First-principles data

HF-loaded (1.9 per nm²) GaN(0001) with 75 % F coverage relative to top-layer Ga, periodic surface cell, 1.05 nm² in area / r2SCAN+rVV10 (remark: a rebuilt layer, which a real surface needn't reach; the polar slab has an unscreened field) / mean Bader charge of added F bonded to 1 Ga -0.77 e / d(F-Ga), mean for added F bonded to 1 Ga 1.830 Å
initially bare tetragonal SrTiO3(001), TiO2-ended, after adsorbing 5.0 HF per nm², 1.21 nm² cell / r2SCAN+rVV10 (remark: a rebuilt layer, which a real surface needn't reach) / average Bader charge on added F atoms bonded to 2 Sr and 2 Ti -0.82 e / mean r_F–Sr for added F bound to 2 Sr and 2 Ti 2.540 Å / mean F-Ti bond length for added F bonded to 2 Sr and 2 Ti 2.159 Å
HF-loaded (4.0 per nm²) AlN(0001) with 75 % F coverage relative to top-layer Al, periodic surface cell, 1.00 nm² in area / r2SCAN+rVV10 (remark: a rebuilt layer, which a real surface needn't reach; the polar slab has an unscreened field) / avg. Bader charge of added F (bonded to 2 Al, ≥1 of them > 0.6 Å above it) -0.92 e / average d(F–Al) (added F bound to 2 Al, one or more of which sit over 0.6 Å above it) 1.795 Å
rearranged hydroxylated h-La2O3(0001) (OH-terminated) + 3.3 adsorbed HF/nm², periodic surface cell, 1.20 nm² in area / r2SCAN+rVV10 (remark: a rebuilt layer, which a real surface needn't reach) / avg. Bader charge of added F (bonded to 3 La, ≥1 of them > 0.6 Å above it) -0.82 e / average d(F–La) (added F bound to 3 La, one or more of which sit over 0.6 Å above it) 2.489 Å
4.4 O per nm² adsorbed on fully H-capped Ge(110) (one H on every topmost Ge), periodic surface cell, 1.36 nm² in area / r2SCAN+rVV10 / average Bader charge on added O atoms bonded to 1 Ge and 1 H -1.25 e / mean r_O–Ge for added O bound to 1 Ge and 1 H 1.805 Å / mean O-H bond length for added O bonded to 1 Ge and 1 H 0.989 Å
4H-SiC(0001), with one H on each top Si atom, after replacing 12.2 H per nm² by Cl, 0.98 nm² cell / r2SCAN+rVV10 (remark: a rebuilt layer, which a real surface needn't reach; on the hexagonally stacked one of this polytype's two terraces) / mean Bader charge of added Cl bonded to 1 Si -0.77 e / d(Cl-Si), mean for added Cl bonded to 1 Si 2.023 Å
initially bare Nb(110), after adsorbing 9.8 I per nm², 0.92 nm² cell / r2SCAN+rVV10 (remark: a rebuilt layer, which a real surface needn't reach) / mean Bader charge of added I bonded to 2 Nb -0.49 e / d(I-Nb), mean for added I bonded to 2 Nb 2.857 Å
pristine GaAs(110) after adsorption of 8.9 HBr/nm², periodic surface cell, 1.35 nm² in area / r2SCAN+rVV10 (remark: a rebuilt layer, which a real surface needn't reach) / mean Bader charge of added Br bonded to 1 Ga -0.53 e / d(Br-Ga), mean for added Br bonded to 1 Ga 2.324 Å
fluorinated MgO(111), with 13.1 bridging F per nm², after adsorbing 2.2 HF per nm², 0.92 nm² cell / r2SCAN+rVV10 / mean Bader charge of added F bonded to 1 H -0.76 e / d(F-H), mean for added F bonded to 1 H 0.937 Å
HF/β-Si3N4(0001) (reconstructed, initially bare, HF coverage 1.3 nm⁻²), periodic surface cell, 1.50 nm² in area / r2SCAN+rVV10 / mean Bader charge of added H bonded to 1 N 0.41 e / d(H-N), mean for added H bonded to 1 N 1.015 Å
rearranged form of bare monoclinic ZrO2(001), after replacing 11.2 O per nm² by S, periodic surface cell, 1.07 nm² in area / r2SCAN+rVV10 (remark: a rebuilt layer, which a real surface needn't reach) / mean Bader charge of added S bonded to 3 Zr -1.08 e / d(S-Zr), mean for added S bonded to 3 Zr 2.580 Å
F-covered W(100) at a coverage of 7.5 F atoms/nm², starting from the clean surface, periodic surface cell, 0.80 nm² in area / r2SCAN+rVV10 (remark: r2SCAN+rVV10's magnetism here may be an artefact) / mean Bader charge of added F bonded to 1 W -0.64 e / d(F-W), mean for added F bonded to 1 W 1.864 Å